Crystal, Case, Theory, Remark, Result
"Cu (100), bare", "reaction HfCl4 → HfCl3* + Cl* at a full inhibitor layer of butanethiol (bound by BuSH → C4H9S* + ½ H2; 5.9 per nm²), 1.01 nm² cell, gas at 10 Pa", transition-state theory on r2SCAN+rVV10, "not checked against measurements; an inhibitor lifts off the surface, over an unknown barrier; includes a rearrangement of the surface; the inhibitors move aside, over an unknown barrier; with estimated vibrations", log10 of the prefactor of the reaction from the adsorbed state in s⁻¹ (250 °C) 12.9; log10 of the rate constant of the reaction from the adsorbed state in s⁻¹ (250 °C) -3.5
"amorphous MoO3 with 4.1 OH per nm² (a model of molybdenum's native oxide), carrying the product of O-H* + Ru(EtCp)(NC4H4) → O-Ru(EtCp)* + pyrrole", "H2 adsorbed, 1.46 nm² cell, gas at 10 Pa", transition-state theory on optB88-vdW//r2SCAN+rVV10, not checked against measurements; one patch of a glass that a learned potential made; the precursor's own reaction is doubtful, "log10 of the equilibrium fractional coverage by the intact molecule, ignoring reactions (250 °C) -7.0"
"Ir (111), bare", "reaction [C4H9S]* + HfCl4 → Cl* + [C4H9S]HfCl3 at a full inhibitor layer of butanethiol (bound by BuSH → C4H9S* + ½ H2; 5.7 per nm²), 1.59 nm² cell, gas at 10 Pa", transition-state theory on r2SCAN+rVV10, "not checked against measurements; from a constrained structure, not a true saddle; the top may be a constrained point on the way into the layer; with estimated vibrations", Arrhenius activation energy of the reaction from the adsorbed state (250 °C) 2.69 eV; log10 of the prefactor of the reaction from the adsorbed state in s⁻¹ (250 °C) 12.7; log10 of the rate constant of the reaction from the adsorbed state in s⁻¹ (250 °C) -13.2; log10 of the reverse rate constant in s⁻¹ (250 °C) -5.2; log10 of the reaction probability per collision (250 °C) -27.9
non-crystalline HfO₂ with 6.7 surface OH groups per square nanometer, "inhibitor layer of butylsilane (bound by SiH3(nBu) + H* → SiC4H11* + H2), 1.19 nm² cell", ωB97M-V//r2SCAN+rVV10, r2SCAN+rVV10 missed its lab check on layers' densities and losses; one patch of a glass that a learned potential made; this layer may not form, reaction energy per added molecule (from 0 to 0.8 per nm²) -1.64 eV
non-crystalline Al₂O₃ with 7.2 surface OH groups per square nanometer, "reaction MoCl5 → MoCl4* + Cl* at a full inhibitor layer of benzoic acid (bound by PhCOOH + OH* → C7H5O2* + H2O; 4.5 per nm²), 1.11 nm² cell", HSE06-D3(BJ)//r2SCAN+rVV10, "not checked against measurements; from a constrained structure, not a true saddle; one patch of a glass that a learned potential made; the slab has a lower form", "transition-state energy (relative to the separated reactants) 4.14 eV; shift of the transition-state energy by the inhibitor (inhibited less uninhibited surface, each at its best site) 6.10 eV"
"W(110)-(2×1)-O (0.5 ML, threefold hollow sites)", "MoCl5 adsorbed on a full inhibitor layer of (dimethylamino)trimethylsilane (bound by SiMe3(NMe2) → SiC3H9* + C2H6N*; 1.2 per nm²), less one molecule per cell,, 1.70 nm² cell", r2SCAN+rVV10, -, shortest distance from the molecule's Cl to the surface's W 2.48 Å; shortest distance from the molecule's Mo to the surface's W 2.66 Å; height of the precursor's Mo above the undisturbed layer's top heavy atom -1.4 Å; net Bader charge of the adsorbed molecule -1.42 e
clean TiN(100) surface, "tricarbonyl(1,3-cyclohexadiene)ruthenium adsorbed on a full inhibitor layer of 3-hexyne (bound by hexyne → C6H9* + ½ H2; 2.8 per nm²), less one molecule per cell,, 1.78 nm² cell, gas at 10 Pa", transition-state theory on optB88-vdW//r2SCAN+rVV10, not checked against measurements; with estimated vibrations, "log10 of the equilibrium fractional coverage by the intact molecule, ignoring reactions (250 °C) -5.4"
"Mo (110), bare", "reaction WCl5 → WCl4* + Cl*, 1.12 nm² cell", r2SCAN+rVV10, a structure isn't fully relaxed, Bader charge of the reacting Mo atom at the transition state 0.17 e; Bader charge of the reacting W atom at the transition state 1.24 e; Bader charge of the reacting Cl atom at the transition state -0.62 e
"methylated amorphous SiO2 (a model of SiOCH), with 2.8 Si-CH3 and 1.4 OH per nm²", "reaction Ru(acac)2(CO)2 → Ru(acac)2(CO)* + CO (Ru(acac)2(CO)2 = bis(acetylacetonato)dicarbonylruthenium) at a full inhibitor layer of acetic acid (bound by AcOH + OH* → C2H3O2* + H2O; 0.7 per nm²), 1.45 nm² cell, gas at 10 Pa", transition-state theory on HSE06-D3(BJ)//r2SCAN+rVV10, not checked against measurements; crowded by its periodic images; one patch of a glass that a learned potential made; the slab may have a lower form; with estimated vibrations, log10 of the rate constant of the reaction from the adsorbed state in s⁻¹ (250 °C) -7.2
"Ru (10-10), bare", "bis(ethylcyclopentadienyl)ruthenium adsorbed on a full inhibitor layer of (dimethylamino)trimethylsilane (bound by SiMe3(NMe2) → SiC5H14N* + ½ H2; 2.2 per nm²), less one molecule per cell,, 0.92 nm² cell, gas at 10 Pa", transition-state theory on r2SCAN+rVV10, not checked against measurements; crowded by its periodic images; its electronic state is in doubt; r2SCAN+rVV10's magnetism here may be an artefact; with estimated vibrations, "log10 of the equilibrium fractional coverage by the intact molecule, ignoring reactions (250 °C) -1.5"
"disordered RuO2 layer on Ru(0001), with 3.8 OH per nm² (a model of ruthenium's native oxide)", "reaction C5H7O2* + H2O → Hacac + OH* at a full inhibitor layer of acetylacetone (enol) (bound by Hacac + OH* → C5H7O2* + H2O; 2.5 per nm²), 1.57 nm² cell", optB88-vdW//r2SCAN+rVV10, r2SCAN+rVV10 missed its lab check on layers' densities and losses; a higher saddle may lie on the way; an unconfirmed saddle; its electronic state is in doubt; one patch of a glass that a learned potential made; the saddle covers only an earlier part of the step, activation barrier (from the adsorbed state) 1.08 eV; transition-state energy (relative to the separated reactants) 0.04 eV
"Cu2O(100) with 5.6 bridging OH per nm² (a model of copper's native oxide), carrying the product of O-H* + Ru(EtCp)(dmpd) → O-Ru(EtCp)* + Hdmpd", "reaction Ru(EtCp)* + H2 → RuH(EtCp)* + H* (with that H on an atom that held the fragment), 1.43 nm² cell, gas at 10 Pa", transition-state theory on rev-vdW-DF2//r2SCAN+rVV10, "not checked against measurements; the precursor's own reaction is doubtful; the product can fall back, so it assumes a further step that takes 1 s", "log10 of the net rate per site in s⁻¹, ignoring competing reactions (150 °C) -11.5; log10 of the net rate per site in s⁻¹, ignoring competing reactions (250 °C) -11.2; log10 of the net rate per site in s⁻¹, ignoring competing reactions (350 °C) -11.1; log10 of the net rate per site in s⁻¹, ignoring competing reactions (450 °C) -11.0"
hydroxylated m-ZrO₂(-111) with 4.5 × 10¹⁴ bridging OH/cm², "reaction Ru(C6H6)(chd) → Ru(C6H6)* + chd (Ru(C6H6)(chd) = (benzene)(1,3-cyclohexadiene)ruthenium), 1.33 nm² cell, gas at 10 Pa", transition-state theory on rev-vdW-DF2//r2SCAN+rVV10, this method missed its lab check on sticking probabilities; a lower path may exist, "log10 of the net rate per site in s⁻¹, ignoring competing reactions (150 °C) -18.8; log10 of the net rate per site in s⁻¹, ignoring competing reactions (250 °C) -15.5; log10 of the net rate per site in s⁻¹, ignoring competing reactions (350 °C) -13.2; log10 of the net rate per site in s⁻¹, ignoring competing reactions (450 °C) -11.5"
bare CoSi₂(111) slab with a Si-Co-Si top trilayer, "reaction MoO2Cl2 → MoO2Cl* + Cl* at a full inhibitor layer of butanethiol (bound by BuSH → C4H9S* + H*; 3.6 per nm²), less one molecule per cell,, 1.10 nm² cell, gas at 10 Pa", transition-state theory on rev-vdW-DF2//r2SCAN+rVV10, "not checked against measurements; the product can fall back, so it assumes a further step that takes 1 s; with estimated vibrations", "log10 of the net rate per site in s⁻¹, ignoring competing reactions (250 °C) -2.1; log10 of the net rate per site in s⁻¹, ignoring competing reactions (400 °C) -2.5; log10 of the net rate per site in s⁻¹, ignoring competing reactions (550 °C) -4.7"
a-Si₃N₄ surface bearing 4.3 NH₂ groups and 4.3 NH groups per nm², "Mo(C6H6)2 adsorbed on a full inhibitor layer of acetylacetone (enol) (bound by Hacac + NH2* → C5H7O2* + NH3; 3.4 per nm²), less one molecule per cell,, 1.16 nm² cell", HSE06-D3(BJ)//r2SCAN+rVV10, not checked against measurements; a structure isn't fully relaxed; one patch of a glass that a learned potential made; the slab has a lower form, molecular adsorption energy (negative if bound) -0.72 eV